With r2SCAN, we obtain for Ge-site As paired with Ge-site Si in tetragonal germanium(IV) oxide (charge -1, atom: As with 6 O at 2.02 to 2.05 Å, part of the defect) a ground-state Bader charge of As of 1.91 e. Calculations on Ga-site Re in CuAu-I ordered In$_{0.5}$Ga$_{0.5}$As [P$\bar{4}$m2] (In and Ga in alternate (001) planes (the real alloy is mostly random), charge 0) with r2SCAN yield a ⟨q$_{Bader}$⟩ over 4 As atoms at 2.4 Å from the defect centre of -0.57 e, a ⟨q$_{Bader}$⟩ over 4 Ga atoms at 4.1 Å from the defect centre of 0.66 e and a ⟨q$_{Bader}$⟩ over 7 In atoms at 4.2 Å from the defect centre of 0.69 e. Calculations on Ga-site W in zinc blende gallium monoarsenide [F$\bar{4}$3m] (charge -1) with r2SCAN yield a ⟨q$_{Bader}$⟩ over 4 As atoms at 2.4 Å from the defect centre of -0.66 e and a ⟨q$_{Bader}$⟩ over 11 Ga atoms at 4.0 Å from the defect centre of 0.64 e. Calculations on an As atom (bonded to 3 H, and to Pt of the surface) of intact adsorbed AsH3 on Pt(111) (clean surface) (coverage 0.94 per nm²) with r2SCAN on r2SCAN+rVV10 geometries (remark: at best metastable, as a reacted form is lower) yield a ground-state Bader charge of As of 1.02 e, a Bader atomic charge q(As) in the core-hole final state, hole charge counted of 0.59 e and an increase in the adsorbate's Bader electron population with the core hole (an overestimate of the charge transfer) of 0.79.